formula & symmetry & case & theory & substitutional energy [eV] \\
\hline
CV$_{2}$ & P-3m1, trigonal & Sn$_{V}$, on 1 of 18 sublattice sites & MACE-MPA-0 (machine-learned potential) & 2.60 \\